LiAgBi2S4 (P2/m) by r²SCAN shifted to the HSE06 gap → calculated energy difference ΔE (absorption onset minus band gap) 0.78 eV, direct optical absorption onset E_onset at 10 μm⁻¹ 2.42 eV, optical absorption coefficient for vertical transitions at a wavelength of 589 nm 1.7 per μm, theoretical maximum power conversion efficiency of a 0.5 μm thick solar cell from direct absorption 11.6 %
HfTiSi2O8 (I-4m2) by r²SCAN → 2p orbital population per O atom (occupied states) 5.0, DOS-weighted average of E − E_VBM over occupied O 2p states -2.72 eV